With r2SCAN+rVV10, we obtain for the previously adsorbate-free (110) face of InP loaded with 0.7 HF per square nanometer (1.47 nm² slab cell) (remark: from a provisional projection) a baseline mean ICOHP per surviving P–In back bond, prior to modification, surface P that goes on to bond 1 added H of -4.80 eV and a mean ICOHP of remaining phosphorus–indium back bonds after the modification at surface P attached to 1 added H of -4.25 eV. With r2SCAN, we obtain for a carbon interstitial defect next to a hydrogen interstitial defect in Si (silicon) (charge -1, C1 symmetry, atom: the defect's C, with 1 H and 3 Si as neighbours) a largest eigenvalue of the on-site force-constant matrix (all other atoms held fixed) of 34.9 eV/Å², a second-largest eigenvalue of the single-atom Hessian (all other atoms frozen) of 27.5 eV/Å² and a smallest eigenvalue of the on-site force-constant matrix with all other atoms held fixed of 18.0 eV/Å². Calculations on the oxidation of the Si–Si bond in the silicon cluster model SiH$_{2}$(SiH$_{3}$)-SiH$_{3}$ by ClO⁻ in aqueous solution (3 extra explicit H2O, [etchant] = 1 M, multistep oxidation pathway) with ωB97M-V/SMD//B3LYP-D4 (remark: this method missed its lab check) yield a free energy of the pre-reaction complex with respect to the isolated reactants at 25 °C of 39.5 kJ/mol, a first transition-state free energy referenced to the reactants at infinite separation (silicon–oxygen bond formation, 25 °C) of 51.3 kJ/mol, a relative Gibbs energy of the intermediate adduct (25 °C, separated reactants taken as zero) of 44.4 kJ/mol, a Gibbs energy of the second transition state relative to the separated reactants (Si-O forms, Si-Si breaks and O-Cl breaks, 25 °C) of 60.1 kJ/mol and a ΔG(separated reactants → product complex) at 25 °C of -445.4 kJ/mol. With scalar-relativistic LDA, we obtain for an isolated Tc⁰–Sn⁰ atom pair (lowest-energy state found, with respect to the isolated atoms) (remark: not checked against measurements) a two-body interaction energy at 2.4 Å separation of -4.077 eV. With LAK on r2SCAN geometries, we obtain for an O atom (bonded to 1 In, 1 Ga and 2 Zn; 2.94 Å from the defect) at an O vacancy holding one H (charge +1; as H on metal; the missing O was bonded to 1 Ga and 2 Zn; nearest metals Zn at 1.8 Å, Zn at 2.6 Å, Ga at 3.5 Å, Zn at 3.6 Å and Zn at 3.6 Å) in amorphous form of InGaZnO$_{4}$ (remark: such values missed their lab check; a learned potential made the glass; includes a lasting rearrangement of the glass) a ¹⁷O quadrupolar coupling constant C_Q of -2.04 MHz. Calculations on a Zn atom (bonded to 4 O; 3.36 Å from the defect) at interstitial H (charge -1; as H on metal; nearest metals In at 1.9 Å, In at 2.1 Å, In at 2.9 Å, In at 3.0 Å and Zn at 3.4 Å) in amorphous In-Ga-Zn oxide (In:Ga:Zn = 4:1:1) with HSE06 on r2SCAN geometries (remark: such values missed their lab check; a learned potential made the glass; usually not the lowest form at this charge) yield a ⁶⁷Zn quadrupole coupling C_Q (eQV_zz/h) of 32.5 MHz. With ωB97M-V//ωB97X-D3(BJ), we obtain for the gas-phase dissociation Si(OH)(OEt)3⁺ → Si(OH)(OEt)2 + OEt⁺ (rearranged) (remark: not checked against measurements) a 0 K dissociation energy of 2.21 eV. Calculations on the gas-phase reaction e + CrO$_{2}$(OH) → CrO(OH) + O⁺ + 2e with B2GP-PLYP-D3(BJ)//ωB97X-D3(BJ) (remark: not checked against measurements; the double hybrid and the other functionals disagree; spin-contaminated) yield a thermochemical reaction threshold ΔE(0 K) of 17.37 eV. With HSE06, we obtain for scandium-site phosphorus in monoclinic ScAl$_{7}$N$_{8}$ (Cm) (chemically ordered alloy, elemental reservoirs (Δμ$_{i}$ = 0 for all species)) (remark: a hybrid suits this metal reservoir poorly; not checked against measurements) a formation energy with the Fermi level at midgap of 2.32 eV, a ground-state defect charge for E$_{F}$ − E$_{V}$ = E$_{g}$/2 of 2 e, a charge-state +2 formation energy (E$_{F}$ at the VB maximum) of -3.06 eV and a charge-state 0 formation energy (E$_{F}$ at the VB maximum) of 5.45 eV. With PBE0-D3(BJ)//ωB97X-D3(BJ), we obtain for gaseous RhCl(OH)⁺ (triplet, cation of: chloro(hydroxo)rhodium) (remark: the singlet is spin-contaminated, so the true gap may differ much) an electronic energy of the singlet state with respect to the triplet state of 0.17 eV. Calculations on a suspended 6-cation-layer-thick TiO$_{2}$ membrane cut parallel to the (112) plane of anatase (I41/amd) (each face losing 1 O per 29 Å² and gaining 2 F for every O lost) with HSE06 on r2SCAN+rVV10 geometries (remark: not checked against measurements; these methods wrongly put other TiO2 phases below rutile) yield an energy relative to the bulk rutile (P42/mnm) phase and free HF and H2O at 0 K of -71.6 meV per cation and a relative energy of the corresponding bulk phase (bulk rutile, P42/mnm, taken as zero) of -91.7 meV per cation. With r2SCAN on HSE06 geometries, we obtain for an oxygen divacancy in zircon-type hafnium silicate (charge -3, spin 1/2, about C1 symmetry, nucleus: O with 1 Si at 1.71 Å and 2 Hf at 2.08 to 2.17 Å, 3.76 Å from the atom with the most spin) (remark: in a test radical the isotropic part was over 25% off the all-electron value) a ¹⁷O A$_{iso}$ of -25.0 MHz and an axial component of the ¹⁷O hyperfine tensor, (A∥ − A$_{iso}$)/2 of -2.82 MHz. With r2SCAN on r2SCAN+rVV10 geometries, we obtain for a C atom (in a molecule with no bond to the surface; bonded to H and 2 C) of intact adsorbed hexafluoroacetylacetone (enol) on hydroxylated α-cristobalite SiO$_{2}$(101) (single silanols, 4.9 OH/nm²) (coverage 0.61 × 10¹⁴ cm⁻²) a Q$_{Bader}$ of C (ground state) of 0.13 e, a QTAIM charge of C in the presence of the core hole, including the hole's charge of -1.20 e and a gain in QTAIM electron population of the adsorbate due to the core hole (exaggerates the charge transfer) of 0.06. With ωB97X-D3(BJ), we obtain for gaseous AlH2(SMe) (name: dihydrido(methanethiolato)aluminium) a charge on the Al atom from Hirshfeld population analysis (HPA) of 0.45 e, a Hirshfeld partial charge of each terminal H ligand at the Al center of -0.15 e and a Hirshfeld charge on the methanethiolato ligand of -0.14 e. With PBEsol, we obtain for a 4-atom Pt cluster on Cu(100) (unreacted with the surface) (remark: the same calculation in r2SCAN+rVV10 missed its lab check; a larger cell may hold a lower, longer shape) an energy of the heaped or upright form less the flat-lying form of 1.44 eV. Calculations on the reaction O-H* + Ta(NMe2)5 → O-Ta(NMe2)4* + HNMe2 (Ta(NMe2)5 = pentakis(dimethylamido)tantalum) on a-Al$_{2}$O$_{3}$ slab with 7.2 surface OH per nm² (in-plane cell area 1.11 nm²) with ωB97M-V//r2SCAN+rVV10 (remark: r2SCAN+rVV10 missed its lab check on barriers; crowded by its periodic images; includes a rearrangement of the surface; one patch of a glass that a learned potential made; other bonds change too; the slab has a lower form) yield an activation barrier from the adsorbed state of 0.58 eV.